Calculated properties

r2SCAN+rVV10 with HSE06 band edges gives cubic Y2O3(110) with a tetragonal InGaSb2(112) [zincblende (110)] overlayer an E_v(InGaSb2) - E_v(Y2O3) of 3.11 eV and an E_c(InGaSb2) - E_c(Y2O3) of -2.46 eV.
r2SCAN+rVV10 with HSE06 band edges predicts that cubic Ge(110) with a cubic PbS(110) overlayer, fit 3 has an E_v(PbS) - E_v(Ge) of -0.606 eV and an E_c(PbS) - E_c(Ge) of -0.833 eV.
r2SCAN+rVV10 with HSE06 band edges gives cubic KCl(100) with an anti-Ruddlesden-Popper Ca4P2O(001) overlayer an E_v(Ca4P2O) - E_v(KCl) of 4.28 eV and an E_c(Ca4P2O) - E_c(KCl) of -0.278 eV.
r2SCAN+rVV10 with HSE06 band edges predicts that rhombohedral NaYS2(0001) with a trigonal MgI2(0001) overlayer has an E_v(MgI2) - E_v(NaYS2) of -2.37 eV and an E_c(MgI2) - E_c(NaYS2) of -1.41 eV.
r2SCAN+rVV10 with HSE06 band edges predicts that rhombohedral Bi2Te2Se(0001) with a rhombohedral Ge4As2Te7(0001) overlayer, fit 2 has an E_v(Ge4As2Te7) - E_v(Bi2Te2Se) of 0.712 eV.
r2SCAN+rVV10 with HSE06 band edges predicts that tetragonal BaSe3(100) with a trigonal Ho2O2Se(0001) overlayer, fit 2 (remark: 4f levels left out) has an E_v(Ho2O2Se) - E_v(BaSe3) of 0.813 eV and an E_c(Ho2O2Se) - E_c(BaSe3) of 1.92 eV.
r2SCAN+rVV10 with HSE06 band edges predicts that monoclinic Al2O3(100) with a tetragonal PbTiO3(100) overlayer has an E_v(PbTiO3) - E_v(Al2O3) of 1.20 eV and an E_c(PbTiO3) - E_c(Al2O3) of -2.58 eV.
r2SCAN+rVV10 with HSE06 band edges gives rhombohedral Al2O3(0001) with a rhombohedral ZnGeO3(0001) overlayer an E_v(ZnGeO3) - E_v(Al2O3) of -0.866 eV and an E_c(ZnGeO3) - E_c(Al2O3) of -4.60 eV.